{"compound": "amorphous GeSe2", "system": "one Ne atom, at one cell's bottleneck, centred 2.06 Å from the nearest atom of the undisturbed glass, closest contact Ne to Se 2.75 Å, at the transition state", "method": "r2SCAN+rVV10", "remark": "a learned potential made the glass; the top is approximate, as no saddle converged", "net atomic charge on Ne (Bader) [e]": -0.05, "greatest distance moved by any atom of the glass [Å]": 0.78, "glass strain energy [eV]": 0.32}
{"compound": "amorphous La2Si2O7 network", "system": "one Ne atom, energetically preferred site in one glass model, centered 2.55 Å from the nearest atom of the unperturbed network, closest approach Ne–O at 2.59 Å, guest at rest", "method": "r2SCAN+rVV10", "remark": "a learned potential made the glass", "net atomic charge on Ne (Bader) [e]": -0.04, "greatest distance moved by any atom of the glass [Å]": 0.10, "glass strain energy [eV]": 0.03}